First-principles data

HSE06 predicts that interstitial O in monoclinic ZrO2 (P21/c) (net spin 1 μB at charge +1 and 0 μB at charge 0) (remark: one charge is never the lowest (negative U); one vibration describes it poorly; from an extrapolated curve; such barriers missed their lab check, and real ones can be far lower) has a ΔE$_b$ for e⁻ capture (Marcus), initial charge state +1 of 1.27 eV. DD-r2SCAN gives an oxygen–hafnium divacancy ($\mathrm{V_{O}}$–$\mathrm{V_{Hf}}$) in baddeleyite-type HfO$_2$ (oxygen site having 3 hafnium neighbours, mean distance 2.08 Å, excess of spin-up over spin-down worth 1 μB at charge +1 and 0 μB at charge 0) (remark: the host also self-traps holes; such barriers missed their lab check, and real ones can be far lower) a nonradiative hole capture barrier in the Marcus approximation, charge state 0 before capture of 0.00 eV. DD-r2SCAN gives N on Si's site next to Zn on Si's site in diamond cubic Si (Fd-3m) (net spin 1 μB at charge 0 and 0 μB at charge -1) (remark: from an extrapolated curve; such barriers missed their lab check, and real ones can be far lower) a ΔE$_b$ for e⁻ capture (Marcus), initial charge state 0 of 1.11 eV, a classical thermal barrier for hole capture from the 1D configuration-coordinate model, starting charge state -1 of 0.07 eV and a nonradiative hole capture barrier in the Marcus approximation, charge state -1 before capture of 0.02 eV.